DFT results

According to ωB97M-V/SMD//B3LYP-D4 with no outer waters, [Sn(NO3)(OH)(H2O)]⁰(aq) (roughly pyramidal, with the ion at the apex, singlet, ligand bound by 2 O; ligand, in any protonation state: nitrate) has a lowest Wiberg bond order from Sn to the ligand's O of 0.12, a highest Wiberg bond order from Sn to the ligand's O of 0.30, a Wiberg bond order from Sn to hydroxide of 0.68 and a Wiberg bond order from Sn to water of 0.31.